Simulation summary

compound & symmetry & theory & result \\
\hline
C5H13KN2O9P2 & P-1 & r2SCAN+rVV10 & dE_g/dP 43.2 meV/GPa; calculated V(dE_g/dV) -1.11 eV; calculated volume deformation potential of the minimum direct band gap -1.07 eV; inverse volume compressibility 25.8 GPa \\
GdAuOS & P2221 & r²SCAN & critical temperature for antiferromagnetic order 4.5 K; T_MF 15 K; Weiss constant θ -25 K; spin-wave bandwidth 1.2 meV; maximum magnon propagation speed 0.32 km/s \\
Y2HfN3 & P-3m1 & r²SCAN & Y 4d projected DOS at the Fermi level (states/eV per Y atom) 0.25; Hf 5d projected DOS at the Fermi level (states/eV per Hf atom) 0.36; N 2p projected DOS at the Fermi level (states/eV per N atom) 0.063 \\
RbAg2MoBr8 & P-1 & r2SCAN+U+rVV10 & average Bader volume of Rb 27.9 Å^3; average Bader volume of Ag 20.4 Å^3; average Bader volume of Mo 14.4 Å^3; average Bader volume of Br 32.9 Å^3 \\
RbCu2BrCl2 & P21/m & r2SCAN+rVV10 & average Bader charge of Rb 0.87 e; average Bader charge of Cu 0.53 e; average Bader charge of Br -0.53 e; average Bader charge of Cl -0.70 e \\
BaAu6Ge2 & P4/mmm & r²SCAN & average Bader charge of Ba 1.35 e; average Bader charge of Au -0.27 e; average Bader charge of Ge 0.13 e \\
K2GeSe3 & P-1 & r2SCAN+rVV10 & conduction-band density-of-states effective mass 2.1 m_0; 300 K effective density of conduction-band states N_C 7.6e+19 per cm³; energy separation to the next conduction band 0.56 eV; hole effective mass 2.6 m_0; hole DOS effective mass 5.7 m_0; N_V (300 K) 3.4e+20 per cm³ \\
C14H17F2NO4 & P-1 & r2SCAN+rVV10 shifted to the HSE06 gap & refractive index at 589 nm for light polarized at 52° to b 1.59; n(589 nm) at 41° from c 1.62; refractive index at 589 nm for light polarized at 38° to b 1.73 \\
MgMnSe2 & P-4m2 & r2SCAN+rVV10 & magnetization M 0.0 μB/atom \\
RhPtAl & Pnma & r²SCAN & average Bader charge of Rh -0.70 e; average Bader charge of Pt -1.47 e; average Bader charge of Al 2.18 e \\
AgMnF5 & P-1 & r2SCAN+U & average Bader volume of Ag 17.1 Å^3; average Bader volume of Mn 6.8 Å^3; average Bader volume of F 14.5 Å^3 \\
Pb3Fe2(PO4)4 & P21/c & r2SCAN+U shifted to the HSE06 gap & optical absorption edge at 1 μm⁻¹ (direct transitions only) 3.65 eV; calculated absorption onset relative to the band gap 0.05 eV; optical absorption edge at 10 μm⁻¹ (direct transitions only) 4.04 eV; 589 nm absorption coefficient due to k-conserving transitions 0.00 per μm; ideal solar conversion efficiency of a 0.5 micron thick PV cell without phonon-assisted absorption 0.7 % \\